Simulation summary

Crystal, Space group, Case, Theory, Remark, Result
ordered SrI0.25Br1.75, "Cm, No. 8", with the lattice vectors of Ca4IBr7, DFT (PBEsol), doubtful, harmonic average of the effective mass of holes over crystal directions 1.955 m_e
SrBaOSe, "P4/mmm, No. 123", with the lattice vectors of BaSrOS, DFT-LDA, -, harmonic average of the effective mass of holes over crystal directions 0.991 m_e
pretulite (scandium phosphate), -, under uniaxial strain of +1.5% in the [110] direction, DFT (PBEsol), doubtful, harmonic average of the effective mass of holes over crystal directions 2.515 m_e
InAgRb2Cl6 double perovskite, "Fm-3m, No. 225", ε_biax = -0.5% in the (001) plane, DFT (r2SCAN), doubtful, harmonic average of the effective mass of holes over crystal directions 0.677 m_e
ordered In0.2Al0.8Sb, "Cm, No. 8", -, DFT (PBE), -, harmonic average of the effective mass of holes over crystal directions 0.156 m_e
ordered MoSe0.75Te1.25, "P3m1, No. 156", -, DFT (PBE), -, harmonic average of the effective mass of holes over crystal directions 1.917 m_e
SnTiS4, "P3m1, No. 156", pressurized to 1.5 GPa, PBE+D3(BJ), doubtful: the gap is so narrow that the bands may be inverted, harmonic average of the effective mass of holes over crystal directions 0.609 m_e
Pb4Mg2S5Se, "P3m1, No. 156", -, DFT (PBE), -, harmonic average of the effective mass of holes over crystal directions 1.236 m_e
Ga4InP2As3, "R3m, No. 160", -, revPBE+D3(BJ), -, harmonic average of the effective mass of holes over crystal directions 0.114 m_e
ordered Hf0.5Ti0.5O2, "Pmmm, No. 47", under +6.75% shear between [100] and [010], DFT (PBE), -, harmonic average of the effective mass of holes over crystal directions 2.586 m_e; ΔE vs. the undeformed cell 17.88 meV atom⁻¹; τ 7.212 GPa
Sr2HfTiO6, P4/mmm, -, DFT (PBEsol), doubtful, harmonic average of the effective mass of holes over crystal directions 1.268 m_e
SnSiO4, Cmmm, -, DFT-LDA, -, harmonic average of the effective mass of holes over crystal directions 1.340 m_e